Y$_{6}$InBiO$_{2}$ [No. 225], -0.5% uniaxial strain along [110] by PBEsol (remark: without LO-TO splitting) → highest optical phonon frequency at Γ 386 1/cm